{"compound": "ZnIr2RuMg2Y3", "space_group": "Amm2", "method": "DFT-r2SCAN", "occupation n_4d per Y atom": 2.1, "normalized first moment of the occupied Y 4d projected density of states about E_F [eV]": -2.53, "occupation n_4d per Ru atom": 8.1, "normalized first moment of the occupied Ru 4d projected density of states about E_F [eV]": -1.57, "occupation n_5d per Ir atom": 8.4, "normalized first moment of the occupied Ir 5d projected density of states about E_F [eV]": -2.38}
{"compound": "CaPtCuGe2", "space_group": "I-4m2", "method": "DFT-r2SCAN", "absorptive part of the interband relative permittivity at 0.5 eV": 54, "absorptive part of the interband relative permittivity at 0.75 eV": 26, "absorptive part of the interband relative permittivity at 1 eV": 20, "absorptive part of the interband relative permittivity at 1.25 eV": 13, "absorptive part of the interband relative permittivity at 1.5 eV": 9.1, "absorptive part of the interband relative permittivity at 2 eV": 9.0}
{"compound": "α-CrCdO4", "method": "DFT-r2SCAN", "occupation n_4d per Cd atom": 9.9, "occupied Cd 4d band center relative to the valence band maximum [eV]": -6.21, "occupation n_3d per Cr atom": 3.9, "occupied Cr 3d band center relative to the valence band maximum [eV]": -3.80, "occupation n_2p per O atom": 4.8, "occupied O 2p band center relative to the valence band maximum [eV]": -2.37}
{"compound": "CuPd6Mg", "space_group": "P4/mmm", "method": "DFT-r2SCAN", "reflectance at a wavelength of 450 nm [%]": 61, "reflectance at a wavelength of 550 nm [%]": 63, "reflectance at a wavelength of 633 nm [%]": 66, "reflectance at a wavelength of 650 nm [%]": 67}
{"compound": "NaNO", "space_group": "P21/c", "method": "DFT-r2SCAN", "ΔE_f [eV per atom]": -0.82}
{"compound": "CuNi", "space_group": "Pmma", "method": "r2SCAN with spin–orbit coupling", "Ni orbital moment for magnetization along the a axis [μB]": 0.037, "Ni orbital moment for magnetization along the b axis [μB]": 0.040}
{"compound": "NbGaMnO6", "space_group": "P42nm", "method": "r2SCAN+U", "site-averaged Mn spin moment (incl. induced contributions) [μB]": 3}
{"compound": "CuCaRbF6", "space_group": "Imma", "method": "DFT-r2SCAN", "largest local spin moment inside an integration sphere [μB]": 1.17, "mean spin-splitting energy over the uppermost 1 eV of the occupied bands [eV]": 0.017, "splitting between spin-up and spin-down bands averaged over the bottom 1 eV of empty states [eV]": 0.009, "ΔE (lowest non-altermagnetic order minus lowest altermagnetic order) [meV per magnetic atom]": 4.9}
{"compound": "ThCs2O3", "space_group": "C2/m", "method": "DFT-r2SCAN", "electron DOS effective mass [m₀]": 1.5, "conduction band effective density of states N_c at 300 K [cm^-3]": 4.4e+19, "ΔE to next CB [eV]": 0.61, "effective mass (holes) [m₀]": 2.6, "m_dh* [m₀]": 5.5, "effective density of states in the valence band at 300 K [cm^-3]": 3.3e+20}
{"compound": "CeLiI4", "space_group": "P2/m", "method": "r2SCAN+rVV10", "ΔE_f [eV per atom]": -1.50}
{"compound": "InPt6Rh", "space_group": "C2/m", "method": "DFT-r2SCAN", "density of states at the Fermi level with spin-orbit coupling [per eV per atom]": 1.04}
{"compound": "SrMg2ZnGa", "space_group": "I4mm", "method": "DFT-r2SCAN", "CIELAB lightness L*": 85, "a* (CIELAB colour)": -2, "CIELAB b*": 9, "C* (CIELAB color)": 9}
{"compound": "GaLaSe3", "space_group": "C2/m", "method": "DFT-HSE06", "calculated band gap [eV]": 1.93}
{"compound": "MgTiPt2Sb2", "space_group": "I-42d", "method": "DFT-r2SCAN", "EFG tensor eigenvalue V_zz for Mg [×10²¹ V/m²]": 0.091, "EFG asymmetry (Mg)": 0.00, "magnitude of e²qQ/h at the Mg site [MHz]": 0.439, "frequency of the uppermost Mg NQR line [MHz]": 0.132, "EFG tensor eigenvalue V_zz for Ti [×10²¹ V/m²]": -0.40, "EFG asymmetry (Ti)": 0.00}
{"compound": "Ga4Sc3Ge2", "space_group": "P-62m", "method": "DFT-r2SCAN", "unscreened free-electron (Drude) plasma energy [eV]": 2.89, "unscreened plasma energy (minimum over polarisation directions) [eV]": 2.49, "lowest bulk plasmon energy [eV]": 15.18, "−ε_1/ε_2 at 633 nm": 0.02, "solar-weighted absorptance of an optically thick sample [%]": 40, "light transmittance τ_v of a 10 nm layer [%]": 18}
{"compound": "CoFeMg2La6", "space_group": "R3m", "method": "DFT-r2SCAN", "avg. Bader vol. (La) [Å^3]": 30.5, "avg. Bader vol. (Mg) [Å^3]": 41.7, "avg. Bader vol. (Fe) [Å^3]": 20.8, "avg. Bader vol. (Co) [Å^3]": 21.9}
{"compound": "Cu2TeS3", "space_group": "Cc", "method": "DFT-r2SCAN", "occupation n_3d per Cu atom": 9.7, "occupied Cu 3d band center relative to the valence band maximum [eV]": -2.02, "occupation n_5s per Te atom": 1.8, "occupied Te 5s band center relative to the valence band maximum [eV]": -12.35, "occupation n_5p per Te atom": 3.2, "occupation n_3p per S atom": 4.7}
{"compound": "RhCaBa2O6", "space_group": "Fm-3m", "method": "DFT-r2SCAN", "EFG tensor eigenvalue V_zz for Ba [×10²¹ V/m²]": 0.49, "EFG asymmetry (Ba)": 0.00, "magnitude of e²qQ/h at the Ba site [MHz]": 2.80, "frequency of the uppermost Ba NQR line [MHz]": 1.40, "EFG tensor eigenvalue V_zz for Ca [×10²¹ V/m²]": 0.00, "EFG tensor eigenvalue V_zz for Rh [×10²¹ V/m²]": -0.044}
{"compound": "Au2SrGeSe4", "space_group": "I222", "method": "r2SCAN+rVV10", "average Bader charge of Sr [e]": 1.58, "average Bader charge of Au [e]": -0.04, "average Bader charge of Ge [e]": 0.99, "average Bader charge of Se [e]": -0.62}
{"compound": "IrRu5V2", "space_group": "Amm2", "method": "DFT-r2SCAN", "distance between the nearest vanadium and ruthenium atoms [Å]": 2.62, "distance between the nearest vanadium and iridium atoms [Å]": 2.63}
{"compound": "marcasite-type NiSe2", "method": "DFT-r2SCAN", "single-crystal elastic constant C11 [GPa]": 168, "single-crystal elastic constant C12 [GPa]": 46.9, "single-crystal elastic constant C13 [GPa]": 43.6, "single-crystal elastic constant C22 [GPa]": 154, "single-crystal elastic constant C23 [GPa]": 38.2, "single-crystal elastic constant C33 [GPa]": 130}
{"compound": "Pb2RbF7", "space_group": "Cmmm", "method": "DFT-r2SCAN", "absorptive part of the interband relative permittivity at 0.5 eV": 3.0, "absorptive part of the interband relative permittivity at 0.75 eV": 5.4, "absorptive part of the interband relative permittivity at 1 eV": 1.7, "absorptive part of the interband relative permittivity at 1.25 eV": 0.85, "absorptive part of the interband relative permittivity at 1.5 eV": 0.53, "absorptive part of the interband relative permittivity at 2 eV": 0.12}
{"compound": "C18H18N8NiO2", "space_group": "P-1", "method": "r2SCAN+rVV10", "occupation n_3d per Ni atom": 8.3, "occupied Ni 3d band center relative to the valence band maximum [eV]": -1.58, "occupation n_2p per C atom": 2.7, "occupied C 2p band center relative to the valence band maximum [eV]": -5.44, "occupation n_2p per O atom": 4.8, "occupied O 2p band center relative to the valence band maximum [eV]": -4.93}
{"compound": "SnAu6Mg2", "space_group": "C2/m", "system": "119Sn Mössbauer spectrum", "method": "DFT-r2SCAN", "Sn IS vs. CaSnO3 or SnO2 [mm/s]": 2.01, "Sn quadrupole splitting [mm/s]": -0.55, "EFG tensor eigenvalue V_zz for Sn [×10²¹ V/m²]": 6.17, "EFG asymmetry (Sn)": 0.65}
{"compound": "Sn2Zn9Y3", "space_group": "Immm", "method": "DFT-r2SCAN", "real part of the dielectric constant at a wavelength of 633 nm": -3.3, "ε″(633 nm)": 21}
{"compound": "CuNi3FeLa", "space_group": "P-6m2", "method": "DFT-r2SCAN", "occupation n_5d per La atom": 2.5, "normalized first moment of the occupied La 5d projected density of states about E_F [eV]": -2.99, "occupation n_4f per La atom": 0.2, "normalized first moment of the occupied La 4f projected density of states about E_F [eV]": -2.01, "occupation n_3d per Fe atom": 6.6, "normalized first moment of the occupied Fe 3d projected density of states about E_F [eV]": -3.29}
{"compound": "AsS2", "space_group": "C2/m", "method": "r2SCAN with spin–orbit coupling", "valence-band spin splitting [meV]": 0.00, "VB spin-splitting coefficient α [eV Å]": 0.00, "conduction-band spin splitting [meV]": 0.00, "conduction band spin splitting parameter α_c [eV Å]": 0.00}
{"compound": "C18H54B2P2Si4", "space_group": "P-1", "method": "r2SCAN+rVV10", "m_h* (16° from c) [m₀]": 15}
{"compound": "Al5TiMg2", "space_group": "I4/mmm", "method": "DFT-r2SCAN", "absorptive part of the interband relative permittivity at 3 eV": 25, "absorptive part of the interband relative permittivity at 5 eV": 4.8}
{"compound": "Al4Au2Hf3", "space_group": "C2/m", "method": "DFT-r2SCAN", "occupation n_5d per Hf atom": 3.2, "normalized first moment of the occupied Hf 5d projected density of states about E_F [eV]": -2.38, "occupation n_5d per Au atom": 9.5, "normalized first moment of the occupied Au 5d projected density of states about E_F [eV]": -5.79, "occupation n_3p per Al atom": 2.4, "normalized first moment of the occupied Al 3p projected density of states about E_F [eV]": -3.49}
{"compound": "HfZrPd2Ag2In2", "space_group": "P-4m2", "method": "DFT-r2SCAN", "unscreened free-electron (Drude) plasma energy [eV]": 3.99, "lowest bulk plasmon energy [eV]": 12.67, "solar-weighted absorptance of an optically thick sample [%]": 50, "light transmittance τ_v of a 10 nm layer [%]": 37, "width of the hyperbolic region [eV]": 0.00, "average interband ε₂ between 800 and 2500 nm": 25}
{"compound": "GaAgSr", "space_group": "Pnma", "method": "DFT-r2SCAN", "volume per atom [Å3/atom]": 24.4}